Q³ α-cristobalite SiO<sub>2</sub>(101) surface (4.9 SiOH nm⁻²), band of the Si-O stretch of O bonded to Hf and Si (mixed with the Hf-O stretch of O bonded to Hf and Si; one mode per cell) at the reacting site after the step O-HfCl3* + H2S → O-HfCl2(SH)* + HCl (earlier: HfCl4 binds at O-H and loses Cl as HCl), 1.6 nm² surface cell
functional: r²SCAN+rVV10
remark: such values missed their lab check in r2SCAN+rVV10; the product may have lower forms
harmonic wavenumber: 1030 cm-1
harmonic freq. (deuterated, H → D): 1032 cm-1